{"compound": "monoclinic Cd3ZnSe4", "space_group": "Cm, No. 8", "method": "PBEsol", "formation energy per atom [eV atom⁻¹]": -0.57}
{"compound": "monoclinic Si2GeN4", "space_group": "P21/m, No. 11", "system": "S_N center (site 4 of 4), 1 out of 16", "method": "revPBE+D3", "calculated largest spacing between adjacent energy levels near the Fermi level [eV]": 1.645, "calculated E_gap (HOMO-LUMO) [eV]": 0.091}